DFT results

## AuBiF₆ (gold bismuth fluoride) (#225)
LDA results
formation energy: -1.7 eV/atom

## C₁₂H₁₄MnN₄O₁₄ (#2), at 0.5 GPa
rVV10 results
remark: without LO-TO splitting
highest zone-center phonon frequency: 3525 cm-1